Computed values

hybrid DFT (HSE06) gives Zn incorporated on the C sublattice in orthorhombic CN4Si2 [Aea2] a nearest-neighbour Zn–N distance, charge state +2 of 1.91 Å, an off-center distance of the Zn dopant, charge state +2 of 1.64 Å, a nearest-neighbour Zn–N distance, charge state +1 of 1.88 Å, an off-center distance of the Zn dopant, charge state +1 of 1.52 Å, a nearest-neighbour Zn–N distance, charge state -1 of 1.76 Å and an off-center distance of the Zn dopant, charge state -1 of 0.65 Å.